Simulation summary

According to TASK, a W vacancy near the interface of a-HfO2 on single-layer WSe2 (3.2 Å from interface 1 on the monolayer WSe2 side, 6-fold Se-coordinated site) (remark: one site in one model; the carrier is trapped on other atoms nearby; not converged with the cell's size; a broken-symmetry spin state; the same calculation in HSE06 missed its lab check) has an effective correlation energy U for defect charge q = -3 of -0.34 eV.
At the PBEsol on HSE06 geometries level, a La–Sn defect pair (La_Hf–Sn_Hf) in monoclinic hafnium oxide (charge 0, spin 1/2, about C1 symmetry, nucleus: Hf with 7 O at 2.03 to 2.21 Å, 2.18 Å from the atom with the most spin) shows a Voronoi atomic spin population ρ of -0.005 electrons.
According to PBEsol ΔSCF on r²SCAN geometries, a gallium–phosphorus divacancy (Va_Ga–Va_P) in zinc-blende gallium phosphide (F-43m, No. 216) (charge 0, atom: P with 4 Ga at 2.31 to 2.41 Å, 3.9 Å from the defect) (remark: such values missed their lab check, which had only other elements; one k-point can split like atoms by about 0.3 eV) has a P 2p core-electron binding energy shift (ΔCEBE) relative to the pristine lattice of 0.33 eV.
According to r²SCAN ΔSCF on HSE06 geometries, a Ga atom (bonded to 4 N at 1.92 to 2.02 Å; 2.4 Å from the defect's centre; 3.5 Å into the GaN from the interface at the Ga face (0001) of GaN) at interstitial H (charge +1; 1.3 Å into the GaN from the interface at the Ga face (0001) of GaN) in a stack of Al2O3 film on the GaN(0001) substrate (remark: atoms' shifts narrowly missed their lab check; one small model of the interface; the glass has partly ordered) has a defect-induced shift in the Ga 2p binding energy of the same atom of 0.38 eV.
According to r²SCAN ΔSCF on r²SCAN+rVV10 geometries, a surface Al atom (bonded to 3 N, and to B of the adsorbate; level with the adsorbate-free surface's top heavy atom) beside reacted B2H6 (rearranged) on pristine AlN (10-10) facet (coverage = 1.08/nm2) (remark: its lab check passed, but had no case like this; its calibration, in a metal, may not carry over; other products may be lower) has a BE(Al 2p3/2) relative to E_vac of the surface prior to adsorption (single-line experimental calibration) of 78.95 eV.
At the optB88-vdW//rev-vdW-DF2 level, the reaction HI* + F* → HF* + I* on Ru(0001) precovered with 11.8 F per nm² (1.02 nm² cell) (remark: the same calculation in rev-vdW-DF2 missed its lab check on clean surfaces' barriers; an adsorbed state may be short-lived; the barrier may be far too high, as the top wasn't joined to the reactant; a lower path, on which other bonds change too, may exist; no saddle, as the path falls straight to the products) shows a highest energy on the proposed pathway, referenced to products adsorbed on separate slabs of 2.26 eV.
According to RPBE on rescaled r²SCAN geometries, decohesion at a (100) layer of sulfur atoms substituting for molybdenum in molybdenum (Im-3m, No. 229) (2.52 S atoms/nm² (1 per 4 primitive surface cells), charge-neutral supercell, cleaved between atomic layers 1.58 Å apart) (remark: the same calculation in r2SCAN missed its lab check; may be of another magnetic state) has a change in relaxed cleavage energy per sulfur atom (energy of segregation from the crystal to the cleaved surface, negative means embrittlement) of -2.76 eV and a change in relaxed work of separation ΔW_sep/W_sep,0 relative to the pure crystal of -18.4 %.
At the rev-vdW-DF2 level, the CH3NH2 adsorbate on the Si/Ti-terminated Ti5Si3(0001) facet (remark: this method missed its lab check on binding energies; the program warned about an electronic state) shows a Gibbs free energy change on adsorption (harmonic) at 200 °C and 10 Pa of -0.18 eV, a Gibbs free energy change on adsorption (harmonic) at 300 °C and 10 Pa of 0.06 eV and a Gibbs free energy change on adsorption (harmonic) at 400 °C and 10 Pa of 0.30 eV.
At the RPBE level, zirconium nitride (Fm-3m, No. 225) ((001)[100] shear loading, all other σ_ij = 0) shows a shear stress (true) at 21% applied shear strain of 24.8 GPa, a shear stress (true) at 24.5% applied shear strain of 27.4 GPa, a shear stress (true) at 28% applied shear strain of 28.5 GPa, a shear stress (true) at 31.5% applied shear strain of 28.0 GPa and a shear stress (true) at 35% applied shear strain of 24.8 GPa.
At the BEEF-vdW + harmonic transition-state theory on rescaled rev-vdW-DF2 geometries and vibrations level, H outdiffusion at Rh(211) (stepped surface) (1.4 H/nm², subsurface (≤ 2.15 Å deep) → surface, most stable site of each, w/o tunneling) (remark: the same calculation in rev-vdW-DF2 missed its lab check) shows a decimal logarithm of the rate constant k in reciprocal seconds at 200 °C of 11.6, a decimal logarithm of the rate constant k in reciprocal seconds at 300 °C of 11.8 and a decimal logarithm of the rate constant k in reciprocal seconds at 400 °C of 12.0.
At the RPBE//r²SCAN+rVV10 level, the reaction TiCl4 → TiCl3* + Cl* (dissociative adsorption) on bare MgO(100) (1.41 nm² cell) (remark: not checked against measurements) shows a pre-reaction adsorption energy, negative when bound of -0.70 eV and an E_rxn at the most stable site found (product vs. separated reactants) of 0.91 eV.
At the r2SCAN level, an O vacancy with added 2 H near the interface of HfO2/SiO2 on Si(001) (model 2) (d = 0.0 Å into Si, interface 1: upper Si(001)/SiO2) (remark: one site in one model; one charge is only metastable; the same calculation in HSE06 missed its lab check) shows a trap energy E_T − E_V for the +2/0 transition, referenced to the Si valence band of -0.57 eV and a trap energy E_T − E_V for the +1/0 transition, referenced to the Si valence band of -1.36 eV.
At the r²SCAN-D4//ωB97X-D3(BJ) level, the gas-phase dissociation Ti(vinyl)(NMe2)3 → Ti(NMe2)3 + C2H3 (remark: not checked against measurements) shows a dissociation energy at 0 K of 3.10 eV.
At the r²SCAN ΔSCF level, an Al–S defect pair (Al_Si–S_O) in α-quartz silica (charge +3, atom: O with 1 Si at 1.77 Å, 1 S at 1.78 Å and 1 Al at 1.85 Å, 1.5 Å from the defect) (remark: such values missed their lab check) shows an O 1s core-electron binding energy shift (ΔCEBE) relative to the pristine lattice of 4.20 eV, an initial-state O 1s binding-energy shift with respect to the pristine crystal of 5.16 eV and a final-state relaxation contribution to the O 1s BE shift from the perfect-lattice value of -0.96 eV.
At the r²SCAN+rVV10 level, the etch step *Al + *OH + HF(g) + H2O(g) → *Al-F + H2O(g) + H2O(g) (HF turning OH into H2O, with H2O as the proton's relay) on hydroxylated α-Al2O3(1-102), with 4.1 terminal OH and 4.1 bridging OH per nm² (1.22 nm² cell) shows a length of the newly formed Al–F bond in the product of 1.73 Å.
According to r2SCAN, an H-occupied O vacancy in amorphous In-Ta oxide with In:Ta = 5:1 (averaged over sites) (remark: a learned potential made the glass; not checked against measurements; in r2SCAN it would probably ionise first at some sites) has a lowest E_m for one H jump from metal to metal, charge +1 of 1.17 eV and an E_a,min of the single hop from H on metal to hydroxyl, q = +1 of 1.21 eV.